Calculated properties

substitutional W on the Al site at the Σ5 (310)[001] symmetric tilt grain boundary in L1₂-ordered Al₃Sc, on the Al site under the strongest compression, 1 solute/1.06 nm²
functional: DFT (r2SCAN)
remark: not checked against measurements
energy of the segregated solute minus that of the solute on a substitutional site in bulk Al₃Sc: 0.09 eV

P substituting for Al at the Al₃Sc(111)/N-terminated TiN(111) coincidence interface, solute replacing the most compressed Al atom, one per 0.87 nm², 1:4 surface-cell coincidence, 0° rotation, strain on TiN -3.4% and -3.4%
functional: DFT (r2SCAN)
remark: not checked against measurements; an idealized interface, with no sites tried inside the TiN
energy of the segregated solute minus that of the solute on a substitutional site in bulk Al₃Sc: 0.50 eV